Simulation summary

| crystal | symmetry | system | method | result |
|---|---|---|---|---|
| ordered Hf0.25Zr0.75S2 | #215 | - | DFT (PBEsol) | lowest ω_opt(Γ) (< 0 if imaginary) 23.43 1/cm; Δn (n_e − n_o) 0.000 |
| Au2Pb | Fd-3m | - | DFT (PBEsol) | lowest ω_opt(Γ) (< 0 if imaginary) -27.23 1/cm |
| PtGeAs | F-43m | - | MACE-MPA-0 (machine-learned potential) | lowest ω_opt(Γ) (< 0 if imaginary) 133.9 1/cm |
| InGaSb2 | P3m1 | - | DFT (PBEsol) | lowest ω_opt(Γ) (< 0 if imaginary) 30.04 1/cm |
| NaLiCl2 | P4/mmm | - | PET-MAD-S 1.6 (machine-learned potential) | lowest ω_opt(Γ) (< 0 if imaginary) 41.50 1/cm |
| aluminum tantalate | #65 | - | r2SCAN meta-GGA | lowest ω_opt(Γ) (< 0 if imaginary) 109.3 1/cm |
| In3PAs2 | Imm2 | - | SevenNet-0 (machine-learned potential) | lowest ω_opt(Γ) (< 0 if imaginary) 57.19 1/cm |
| 2H-molybdenum ditelluride | #194 | [11-20] axis strained uniaxially by +2% | r2SCAN+rVV10 | lowest ω_opt(Γ) (< 0 if imaginary) 22.95 1/cm |